harmonic transition-state theory on RPBE//rev-vdW-DF2 run on reaction HI* → H* + I* on Rh(111) precovered with 1.9 (EtCp) per nm², slab area 1.57 × 10⁻¹⁴ cm² per cell (remark: the saddle is mainly another motion than the bond's breaking; the reactant is unbound in this method, so this means little) finished: log10 k_f(200 °C) in s⁻¹ = 11.6, log10 k_f(300 °C) in s⁻¹ = 11.8, log10 k_f(400 °C) in s⁻¹ = 12.0
harmonic transition-state theory on r2SCAN+rVV10//rev-vdW-DF2 run on reaction Ru(PhEt)(chd)* + O* → Ru(cyclo[C(CHCH3)CHCHCHCHCH])(chd)* + OH* on Ru(10-11), PhEt: ethylbenzene, chd: 1,3-cyclohexadiene (remark: the same calculation in rev-vdW-DF2 missed its lab check on barriers; an adsorbed state has a lower form, perhaps behind a barrier) finished: log10 of the forward rate coefficient in s⁻¹ per surface site at 200 °C, for unit coverages of the reactants = -3.5, log10 of the forward rate coefficient in s⁻¹ per surface site at 300 °C, for unit coverages of the reactants = -0.6, log10 of the forward rate coefficient in s⁻¹ per surface site at 400 °C, for unit coverages of the reactants = 1.5
harmonic transition-state theory on rev-vdW-DF2 run on reaction Ir(CH2CH)(C2H4)(acac)* → Ir(C2H4)(acac)* + CH2CH* on Ir(100), acac: acetylacetonate (remark: this method missed its lab check on barriers) finished: log10 k_f(200 °C) in s⁻¹ = 5.1, log10 k_f(300 °C) in s⁻¹ = 6.6, log10 k_f(400 °C) in s⁻¹ = 7.7, log₁₀(k_−1/s⁻¹), reverse step, per site with θ = 1 for each reacting adsorbate, T = 300 °C = 2.1